Calculated properties

crystal & symmetry & system & measured & functional & result \\
\hline
Cs2TeO2F4 & I4/mmm & at 4 GPa & - & HSE06+BSE & binding energy of the lowest direct exciton 2.670 eV; energy of the lowest bright exciton 3.247 eV; refractive index at 589 nm with excitons 1.662 \\
geikielite (magnesium titanium trioxide) & - & uniaxial [0001] strain of -3% & unstrained MgTiO3 (geikielite (hexagonal), R-3): refractive index = 2.19 (mean index) & HSE06+BSE & binding energy of the lowest direct exciton 0.931 eV; energy of the lowest bright exciton 4.463 eV; refractive index at 589 nm with excitons 2.238 \\
SnH3Cl & Cmc21 & - & - & HSE06+BSE & binding energy of the lowest direct exciton 1.104 eV; energy of the lowest bright exciton 4.966 eV; refractive index at 589 nm with excitons 1.899 \\
thiourea (thiocarbamide) & #62 & - & - & HSE06+BSE & binding energy of the lowest direct exciton 1.483 eV; energy of the lowest bright exciton 3.746 eV; refractive index at 589 nm with excitons 1.978 \\
2H delafossite copper(I) chromite & - & ferromagnetic alignment & - & HSE06+BSE & binding energy of the lowest direct exciton 1.103 eV \\
LiAgC$_{2}$ (lithium silver carbide) & #187 & (0001) biaxial strain, ε = -1.5% & - & HSE06+BSE & binding energy of the lowest direct exciton 0.434 eV; energy of the lowest bright exciton 2.851 eV; refractive index at 589 nm with excitons 2.496 \\
Ca$_{2}$Ti$_{2}$SnO$_{8}$ (calcium titanium tin oxide) & #12 & uniaxial [001] strain of +1.5% & - & HSE06+BSE & binding energy of the lowest direct exciton 1.076 eV; energy of the lowest bright exciton 3.848 eV; refractive index at 589 nm with excitons 2.145 \\
CdCN2 & P63/mmc & - & - & HSE06+BSE & binding energy of the lowest direct exciton 0.498 eV; refractive index at 589 nm with excitons 2.120 \\
CSe$_{2}$ (carbon diselenide) & #136 & - & - & HSE06+BSE & binding energy of the lowest direct exciton 2.171 eV; energy of the lowest bright exciton 2.591 eV \\
Xe (xenon) & #69 & - & Xe (solid, Fm-3m): exciton binding energy = 1 eV (Frenkel exciton, gap minus lowest exciton energy), refractive index = 1.485 (at 589 nm, 80 K) & HSE06+BSE & binding energy of the lowest direct exciton 1.670 eV; energy of the lowest bright exciton 5.670 eV; refractive index at 589 nm with excitons 1.539 \\
Ag$_{3}$TiF$_{7}$ (silver titanium fluoride) & #160 & - & - & HSE06+BSE & binding energy of the lowest direct exciton 1.093 eV; energy of the lowest bright exciton 2.400 eV; onset of strong absorption (10 per μm) 2.704 eV \\
C$_{16}$H$_{11}$ClO & #1 & - & - & G0W0+BSE & binding energy of the lowest direct exciton 1.864 eV; energy of the lowest bright exciton 3.387 eV \\
C10H6Ga2F4N4 & C2/m & - & - & HSE06+BSE & binding energy of the lowest direct exciton 1.457 eV; energy of the lowest bright exciton 3.605 eV; refractive index at 589 nm with excitons 1.797 \\
K$_{3}$TeO$_{3}$F$_{3}$ & #146 & - & - & HSE06+BSE & binding energy of the lowest direct exciton 2.629 eV; energy of the lowest bright exciton 3.075 eV \\
C3H12GaN & R3m & - & - & HSE06+BSE & binding energy of the lowest direct exciton 2.109 eV; energy of the lowest bright exciton 4.866 eV; refractive index at 589 nm with excitons 1.732 \\
C$_{6}$H$_{16}$ClN & #159 & under 1 GPa pressure & - & HSE06+BSE & binding energy of the lowest direct exciton 1.487 eV; energy of the lowest bright exciton 6.191 eV; refractive index at 589 nm with excitons 1.711 \\
S7O6F30 & R-3 & - & - & HSE06+BSE & binding energy of the lowest direct exciton 2.742 eV; energy of the lowest bright exciton 3.179 eV \\
CaSnF$_{6}$ (calcium tin fluoride) & #225 & - & - & HSE06+BSE & binding energy of the lowest direct exciton 3.363 eV; energy of the lowest bright exciton 5.343 eV; refractive index at 589 nm with excitons 1.424 \\
C7Cl5N & Pc & - & - & HSE06+BSE & binding energy of the lowest direct exciton 1.585 eV; energy of the lowest bright exciton 2.690 eV \\
C$_{4}$H$_{10}$N$_{4}$O$_{2}$ & #14 & - & - & HSE06+BSE & binding energy of the lowest direct exciton 1.427 eV; energy of the lowest bright exciton 4.723 eV; refractive index at 589 nm with excitons 1.763 \\
K2TeF2Cl4 & I4/mmm & - & - & HSE06+BSE & binding energy of the lowest direct exciton 1.185 eV; energy of the lowest bright exciton 2.633 eV; refractive index at 589 nm with excitons 2.041 \\
C$_{6}$H$_{12}$N$_{2}$O$_{4}$ & #2 & - & - & HSE06+BSE & binding energy of the lowest direct exciton 2.707 eV; energy of the lowest bright exciton 4.101 eV \\
Cs$_{2}$TlBr$_{3}$ (cesium thallium bromide) & #71 & - & - & HSE06+BSE & binding energy of the lowest direct exciton 1.155 eV; energy of the lowest bright exciton 3.575 eV; refractive index at 589 nm with excitons 2.030 \\
GeH4 & C2/c & at 2 GPa & - & G0W0+BSE & binding energy of the lowest direct exciton 0.752 eV; energy of the lowest bright exciton 7.942 eV; refractive index at 589 nm with excitons 1.799 \\